NiAuGe₂ (P-3m1); r²SCAN; unscreened plasma energy of free electrons: 6.26 eV; least unscreened plasma energy over polarisations: 4.74 eV; lowest plasmon: 17.78 eV; plasmonic quality −ε1/ε2 at 633 nm: 0.42; sunlight absorbed by an opaque piece: 33 %; daylight through a 10 nm film: 25 %
SiO₂ (Pmma); r²SCAN; electron effective mass: 0.62 electron masses; vs experiment: SiO2 (amorphous): electron mass 0.5 m_e (film, tunnelling effective mass, thermally grown thin oxide, Fowler-Nordheim tunnelling)
C₇H₆N₄NiS₂ (P2₁/c); r²SCAN+rVV10; shear modulus: 6.9 GPa; Young's modulus: 18.3 GPa; Poisson ratio: 0.33; density: 1.70 g/cm³; hydrostatic bulk modulus: 16.2 GPa; universal anisotropy index: 8.1
KNa₃FeH₆ (R-3m); r²SCAN shifted to the HSE06 gap; refractive index at long wavelengths: 1.68; electronic permittivity: 2.82; refractive index at 589 nm: 1.73; birefringence at long wavelengths: 0.007; birefringence at 589 nm: 0.014; Abbe number: 17
Zr₆MoTe₂ (P-62m); r²SCAN; interband ε2 (3 eV): 17; interband ε2 (5 eV): 8.2
Gd₂HfO₅ (Pnma); r²SCAN; calculated band gap: 4.3 eV
CoCl₂ (I-43m); r²SCAN+U+rVV10; energy above hull: 107 meV/atom; density: 2.25 g/cm³; vs experiment: CoCl2 (hexagonal, R-3m): density 3.36 g/cm³ (298 K)
KAgHg₂Cl₈ (P-1); r²SCAN+rVV10; mean Bader basin volume (K): 21.9 Å³; mean Bader basin volume (Ag): 15.9 Å³; mean Bader basin volume (Hg): 23.5 Å³; mean Bader basin volume (Cl): 31.1 Å³
Tl₂CeU₂S₆ (C2/m); r²SCAN+rVV10; electrons per atom (filled shells, U 6d): 2.2; electrons per atom (filled shells, U 5f): 3.0; band centre from the Fermi level (filled shells, U 5f): -0.91 eV; electrons per atom (filled shells, S 3p): 4.5; band centre from the Fermi level (filled shells, S 3p): -3.50 eV
Mg₃CoPd₂Sn₃ (P-62m); r²SCAN; shear modulus: 40.2 GPa; Young's modulus: 105 GPa; Poisson ratio: 0.31; density: 7.17 g/cm³; hydrostatic bulk modulus: 89.2 GPa; universal anisotropy index: 0.23
Mo₂Ni₅Pt₂ (C2/m); r²SCAN; interband ε2 (3 eV): 22; interband ε2 (5 eV): 7.3
CrFe2SnC (C2/m); r²SCAN; magnetic moment: 0.0 μB per atom
Nb₂Rh₃In₂ (R-3m); r²SCAN; interband ε2 (3 eV): 24; interband ε2 (5 eV): 10
Ba₃ScTa₂O₉ (P-3m1); r²SCAN; absorption of a small sphere in water (400 to 700 nm): 1.7 μm²/μm³; absorption of a small sphere in water (700 to 1350 nm): 23 μm²/μm³
TiFeSn (Pnma); r²SCAN; elastic constant (C11): 124 GPa; elastic constant (C12): 58.7 GPa; elastic constant (C13): 64.3 GPa; elastic constant (C22): 211 GPa; elastic constant (C23): 89.6 GPa; elastic constant (C33): 208 GPa
Ba2Ag2SeSF2 (P4mm); r²SCAN shifted to the HSE06 gap; calculated onset above band gap: 0.04 eV; onset of direct absorption at 10 per μm: 3.70 eV; direct absorption at 589 nm: 0.00 per μm; efficiency of an ideal solar cell 0.5 μm thick by direct absorption: 13.5 %